Simulation summary

RuCpEt(CO)2 adsorbed on Ru(0001), with a full layer of H in fcc hollows (coverage 0.99 per nm², intact) was studied in r²SCAN+rVV10, where its shortest non-bonded adsorbate H to surface Ru distance equals 2.62 Å.